First-principles data

When rhombohedral ZnPdPt2Mg4 (No. 166) is calculated with HSE06, the density of states within about 0.2 eV of the Fermi energy is 0.275 states/eV per atom.
When hexagonal GaTi2N (No. 194) (+0.8% [1-100] uniaxial strain) is calculated with PBEsol, the density of states within about 0.2 eV of the Fermi energy is 0.416 states/eV per atom, the ΔE vs. the undeformed cell is 0.685 meV/atom and the stress along the uniaxial loading direction (positive for tension) is 2.128 GPa.
We ran PBEsol on hexagonal Pd3YbB2 (No. 191) (remark: doubtful: two programs disagree under PBEsol) and found that its density of states within about 0.2 eV of the Fermi energy is 0.336 states/eV per atom.
We ran WC on LaCuGe (P-6m2) (+1.5% biaxial strain in the (0001) plane) and found that its density of states within about 0.2 eV of the Fermi energy is 0.653 states/eV per atom, its Fermi-surface average of vF is 2.618 10⁵ m/s, its ΔE vs. the undeformed cell is 5.434 meV/atom and its direction-averaged in-plane stress σip (positive for tension) is 2.584 GPa.